Calculated properties

formula & system & method & remark & desorption energy of the gaseous product [eV] \\
\hline
α-cristobalite SiO2(101) with 4.9 NH2 per nm² & etch step (*O)3Si(NH2) + HF(g) + H2O(g) → (*O)2SiF(NH2) + *OH + H2O(g) (HF breaking the Si-O back bond, with H2O as the proton's relay), 1.63 nm² cell & r²SCAN+rVV10 & not checked against measurements; a better way to the gas may need less; the surface is metastable, as it has a lower form & 0.68 \\